At the PBEsol level, TiC (space group #225) (same cell size and shape as ZrC) shows a mean nearest-neighbor separation of 2.336 angstrom and a mean distance between the titanium site and the 6 closest atoms of 2.336 angstrom.

According to PBEsol, GeSi₆C (space group #6) (uniaxial strain ∥ [010]: +2.4%, transverse dimensions constant) has a mean nearest-neighbor separation of 2.159 angstrom, a shortest C nearest-neighbour distance of 1.937 angstrom and a distance from C to its farthest first-shell neighbor of 2.108 angstrom.

According to PBEsol, TlRbTe₂ (space group #194) (same cell size and shape as RbBiTe₂) has a mean nearest-neighbor separation of 3.245 angstrom and a mean distance between the thallium site and the 6 closest atoms of 3.102 angstrom.

According to rev-vdW-DF2, BaSn3O4 (space group Cm) (on the lattice of PbSn3O4) has a mean nearest-neighbor separation of 2.187 angstrom and a mean distance between the barium site and the 4 closest atoms of 2.545 angstrom.

According to PBEsol, CoW₂ (space group #69) (same cell size and shape as Fe₂Co) has a mean nearest-neighbor separation of 2.338 angstrom and a mean distance between the tungsten site and the 8 closest atoms of 2.448 angstrom.

At the PBE level, Ti₂NiCoO₆ (space group #146) (+4.5% [1-100]/[11-20] shear strain) shows a mean nearest-neighbor separation of 1.912 angstrom, a shortest Ni nearest-neighbour distance of 2.036 angstrom and a distance from Ni to its farthest first-shell neighbor of 2.122 angstrom.

According to PBE, a nanosheet of InSbTe₃ (-1.5% in-plane biaxial strain) has a mean nearest-neighbor separation of 2.963 angstrom, an out-of-plane distance between the outermost atoms of 7.365 angstrom, a shortest Te nearest-neighbour distance of 2.921 angstrom and a distance from Te to its farthest first-shell neighbor of 3.224 angstrom.

At the r2SCAN level, Sr₂BaGe₃O₉ (space group #123) (+4.5% biaxial strain in (110), no Poisson relaxation) shows a mean nearest-neighbor separation of 2.126 angstrom, a shortest Ba nearest-neighbour distance of 2.720 angstrom and a distance from Ba to its farthest first-shell neighbor of 2.892 angstrom.